At the DFT (PBEsol) level, HfTiO4 (space group Pmmn) (remark: without LO-TO splitting) shows an ω_max(Γ) of 738 cm^-1.